First-principles data

initially bare Ni(111), after adsorbing 9.6 Cl per nm², 0.62 nm² cell / r2SCAN+rVV10 (remark: from a provisional projection) / mean Cl-Ni ICOHP (added Cl bonded to 3 Ni, in an fcc hollow) -1.55 eV / mean Cl-Ni bond order ICOBI (added Cl bonded to 3 Ni, in an fcc hollow) 0.23